DFT results

Crystal  Symmetry  Case  Functional  Result
sapphire (Al2O3)  -  Ru_Al center, q = 0, S = 1/2, approximately C3 symmetry  PBEsol on HSE06 geometries  spin population summed over all Al atoms 0.02 electrons; spin population summed over all O atoms 0.21 electrons; spin population summed over all Ru atoms 0.77 electrons
wurtzite AlN  P63mc  O_N-Ca_Al associate, q = +1, S = 1/2, approximately C1 symmetry  PBEsol on HSE06 geometries  spin population summed over all Al atoms 0.02 electrons; spin population summed over all Ca atoms 0.05 electrons; spin population summed over all N atoms 0.94 electrons; spin population summed over all O atoms 0.00 electrons